r²SCANh run on KMo2O5 (P-1) finished: largest local moment = 0.27 μB, magnetization = 0.01 T